Calculated properties

r2SCAN+rVV10 run on bare Ir(111), surface Ir atom (bonded to 9 Ir, and to N of the adsorbate; 0.1 Å above the adsorbate-free surface's top heavy atom; one of 3 alike) beside the adsorbed product of the step Ti(NMe2)3* → Ti(NMe2)2* + NMe2* (earlier: Ti(NMe2)4 dissociates at its bond to NMe2), coverage 0.98 per nm² (remark: the product may have lower forms) finished: Ir-Ir bond length (min) = 2.63 Å, Ir-Ir bond length (max) = 2.77 Å, Ir–N bond length to the adsorbate = 2.11 Å